First-principles data

amorphous InGaZnO4 quenched at 3 K/ps, O atom (bonded to 1 In, 1 Ga and 1 Zn; to 2 In, 1 Ga and 1 Zn without the defect; 2.92 Å from the defect) at an O vacancy (charge +2; the missing O was bonded to 1 In, 1 Ga and 1 Zn; nearest metals Zn at 2.3 Å, Zn at 2.8 Å, Ga at 3.0 Å, Ga at 3.0 Å and In at 3.2 Å) by LAK on r2SCAN geometries (remark: such values missed their lab check; a learned potential made the glass) -> ¹⁷O quadrupolar coupling constant C_Q 5.20 MHz
non-crystalline In–Ga–Zn oxide with [In]:[Ga]:[Zn] = 1:4:1, O atom (bonded to 1 In, 1 Ga and 2 Zn; 2.62 Å from the defect) at interstitial H (charge -1; as H on metal; nearest metals Ga at 1.6 Å, Zn at 2.5 Å, Ga at 2.7 Å, In at 2.9 Å and In at 3.3 Å) by r²SCAN (remark: such values missed their lab check; a learned potential made the glass; usually not the lowest form at this charge) -> ¹⁷O quadrupolar coupling constant C_Q -3.27 MHz, η_Q 0.65
non-crystalline In–Ga–Zn oxide with [In]:[Ga]:[Zn] = 2:1:1, O atom (bonded to 1 In and 2 Ga; 2.86 Å from the defect) at an O vacancy holding one H (charge +1; as H on metal; the missing O was bonded to 1 Ga and 2 Zn; nearest metals Ga at 1.9 Å, Zn at 2.0 Å, Zn at 2.8 Å, Zn at 3.0 Å and Zn at 3.3 Å) by HSE06 on r2SCAN geometries (remark: such values missed their lab check; a learned potential made the glass) -> ¹⁷O quadrupolar coupling constant C_Q 5.74 MHz
non-crystalline In–Ga–Zn oxide with [In]:[Ga]:[Zn] = 3:1:2, O atom (bonded to 1 In, 2 Ga and 1 Zn; 2.76 Å from the defect) at interstitial H (charge -1; as H on metal; nearest metals Zn at 1.8 Å, In at 1.9 Å, Zn at 2.5 Å, In at 2.7 Å and Ga at 3.3 Å) by HSE06 on r2SCAN geometries (remark: such values missed their lab check; a learned potential made the glass; usually not the lowest form at this charge; includes a lasting rearrangement of the glass) -> ¹⁷O quadrupolar coupling constant C_Q 3.33 MHz